Q: What does HSE06@PBE give for Cs2FBr (R-3m) (lattice fixed to that of Cs2FCl)?
A: The calculated smallest valence-to-conduction band gap at the same k-point is 5.694 eV.

Q: What does SevenNet-l3i5 (machine-learned potential) give for ordered K0.5Na0.5Co2Se2 (C2/m) ((001) in-plane biaxial strain of +1.5%)?
A: The strain energy per atom is 1.771 meV atom⁻¹ and the average of the two in-plane principal stresses (tension taken as positive) is 0.960 GPa.

Q: What does RPBE give for TiMoN (P3m1)?
A: The ΔEf is -0.88 eV atom⁻¹.

Q: What does GGA-PBEsol give for CdZnMo2O8 (P2) (remark: doubtful)?
A: The reciprocal of the direction-averaged inverse hole effective mass is 1.086 m_e.

Q: What does PET-OMat-S (machine-learned potential) give for GeWO5 (Pmc21)?
A: The bulk modulus B0 is 190 GPa.

Task: estimate the GGA-PBE result for V3Pd12Ga (P-6m2).
Answer: net magnetization 0.08 μB per atom

Task: estimate the GGA-PBE result for PtS (P42/mmc) (+0.75% biaxial strain in the (001) plane).
Answer: wavenumber of the lowest-lying optical phonon at the Brillouin zone centre (negative if imaginary) 103.9 cm-1

Task: estimate the LDA result for ScVZn2 (P4/mmm) (+1.2% shear, axes [100] and [001]).
Answer: mean density of states in a window of roughly ±0.2 eV centred on EF 1.011 states/eV per atom, average Fermi velocity 1.919 10⁵ m/s, DOS spin polarization near EF -1.62 % and highest spin magnetic moment among all atomic sites 1.137 μ_B

Q: What does PBE+U give for NaAgMnF6 (P42nm)?
A: The highest spin magnetic moment among all atomic sites is 3.150 μ_B.

Task: estimate the LDA result for GaAl2PAs2 (Imm2).
Answer: V/N 21.6 Å^3/atom

Task: estimate the GGA-PBE result for MgZn4O5 (R3m) (-1.5% biaxial strain in the (0001) plane).
Answer: out-of-plane strain normal to (0001) 1.177 %

Task: estimate the PET-MAD-S 1.6 (machine-learned potential) result for rutile (TiO2) ((100) in-plane biaxial strain of -1.5%).
Answer: wavenumber of the lowest-lying optical phonon at the Brillouin zone centre (negative if imaginary) -30.23 cm-1

Q: What does GGA-PBEsol give for GeSi2N4 (P21/m) ((001) in-plane biaxial strain of -1.5%)?
A: The V/N is 10.9 Å^3/atom.

Task: estimate the PBE+D3(BJ) result for a nanosheet of MgI2 (-1.6% in-plane uniaxial strain perpendicular to the shortest lattice vector).
Answer: EA 2.72 eV

Task: estimate the PET-OMAD-S (machine-learned potential) result for PbPt3S4 (Pmmm).
Answer: G_Hill 12.33 GPa and Hill-averaged Young's modulus 35.26 GPa

Q: What does GGA-PBEsol give for ordered GeZr0.5Hf0.5O3 (P4/mmm)?
A: The calculated band gap is 1.42 eV.